Calculated properties

1T-iron ditelluride (P-3m1) / r2SCAN+rVV10 / largest atomic moment: 2.71 μB / magnetisation: 0.00 T / size of the spin polarisation at Fermi level: 0.00 % / lead of parallel spins over the best other order: -80 meV per magnetic atom
Nb6Mn6ZnGaSi4 (C2/m) / r2SCAN+DMFT at 600 K with a fixed double counting / magnetic ions' share of the states at the poorer edge of the gap by DMFT, taken as 0 if there is no gap or a wide band sets it: 0.00 %
epsilon-indium monoselenide(10-12) surface (P-6m2) / r2SCAN+rVV10 (remark: may be polar) / surface energy: 0.7 J/m²
Al2TaO5 (P1) / r2SCAN / magnetic moment: 0.0 μB per atom
Ba3HfSe5 (C2/c) / r2SCAN / calculated band gap: 1.8 eV
Ba2OI2 (Ibam) / HSE06 / calculated least direct gap: 4.37 eV / calculated band gap with spin-orbit coupling: 3.91 eV
CuHfTaTe5 (P21/c) / r2SCAN+rVV10 / density: 7.65 g/cm³ / energy above competing phases: 34 meV/atom / cohesive energy: 4.50 eV/atom
Zr9C (Cmcm) / r2SCAN / magnetic moment: 0.0 μB per atom